Simulation summary

According to r²SCAN, GeSiC3 (space group Imm2, No. 44) (under 5 GPa pressure) has an average volume per atom of 9.7 Å³/atom.
According to LDA, SiSn (space group P3m1) has an average volume per atom of 26.3 Å³/atom.
According to r²SCAN, ordered In0.6Ga0.4As0.6Sb0.4 (space group Imm2, No. 44) has an average volume per atom of 28.7 Å³/atom.
At the r²SCAN level, Cd3Zn3Se5Te (space group P3m1, No. 156) shows an average volume per atom of 26.8 Å³/atom.
According to PET-MAD-S 1.6 (machine-learned potential), Ta4Nb7 (space group P-1, No. 2) (-0.5% biaxial strain parallel to (001)) has an average volume per atom of 18.2 Å³/atom.
At the r²SCAN level, ordered Ba0.25Sr0.75ZrO3 (space group Amm2, No. 38) shows an average volume per atom of 14.2 Å³/atom.
At the BLYP level, ZrRhAgSn (space group F-43m, No. 216) shows an average volume per atom of 19.5 Å³/atom.
According to r²SCAN, Ca8Mg5Zn (space group Cmmm) (at 1 GPa) has an average volume per atom of 31.1 Å³/atom.